DFT results

F6 Ir1 Lu1 [R3̄] / BLYP / compression modulus: 26 GPa
tetragonal scheelite lutetium orthoniobate, +0.5% biaxial strain in the (001) plane / PET-MAD-S 1.6 (machine-learned potential) / energy relative to the unstrained structure: 0.634 meV per atom / average in-plane stress (tensile positive): 1.698 GPa
C5 Si3 Ta2 [P3m1], -1.5% uniaxial strain along [0001] / MS-B86bl / mean density of states in a window of roughly ±0.2 eV centred on E_F: 0.282 states/eV per atom / energy relative to the unstrained structure: 2.976 meV per atom / uniaxial stress (tension positive): -5.357 GPa
CdP2 [Pna21], +1.2% biaxial strain in the (001) plane / PET-OMat-S (machine-learned potential) / energy relative to the unstrained structure: 1.944 meV per atom / average in-plane stress (tensile positive): 1.070 GPa
F3 K1 Li2 [I4/mmm], on the lattice of RbLi2F3 / hybrid DFT (HSE06) / calculated smallest valence-to-conduction band gap at the same k-point: 8.985 eV
Cu1 Hf1 [Cmme] / v2-sregTM / calculated band gap E_g: 0.0 eV
Cu1 Ni1 Rh1 Si1 [F4̄3m] / hybrid DFT (HSE06) / E_form: -0.5 eV per atom
B2 Ba1 C1 Pt2 [I4/mmm] / PET-OMat-S (machine-learned potential) / atomic volume: 14 Å³/atom
Li1 Te2 Y1 [R3̄m] / DSH / calculated band gap E_g: 1.6 eV
F6 In1 La1 [Fm3̄m], +2% biaxial strain in the (001) plane / PET-MAD-S 1.6 (machine-learned potential) / atomic volume: 22 Å³/atom
Al3 Ca1 Ru2 [P4/mmm] / DFT (PBEsol) / lowest zone-centre optic mode frequency (negative when imaginary): 99.19 cm⁻¹
Ag1 F4 Rh1 [Cmmm] / rVV10 / E_form: -1.4 eV per atom